Calculated properties

We ran DFT-HSE06 on the ordered Hf<sub>0.25</sub>Zr<sub>0.75</sub>O<sub>2</sub>(112) surface (space group I-42m) (terminated by 2 O over 2 O and HfZr<sub>3</sub>, from the bulk band edges) and found that its electron affinity is 2.39 eV.
When the (101) surface of LaCu2Ge2 (space group I4/mmm) (ending in half a plane of La over Cu) is calculated with DFT-r2SCAN, the surface energy is 1.33 J/m2.
We ran DFT-r2SCAN on a disordered solid solution of ZnCdS (Zn fraction 0.109) (space group F-43m) and found that its mean nearest neighbour distances (Zn–S) is 2.36 Å and its mean nearest neighbour distances (Cd–S) is 2.54 Å.
When the Ti<sub>5</sub>Si<sub>3</sub>B(0001) surface (space group P6<sub>3</sub>/mcm) (terminated by a half-occupied layer of Ti<sub>2</sub>B over Ti<sub>3</sub>Si<sub>3</sub>) is calculated with DFT-r2SCAN, the outer atoms move out from slab middle (Ti) is -0.06 Å and the outer atoms move out from slab middle (B) is -0.56 Å.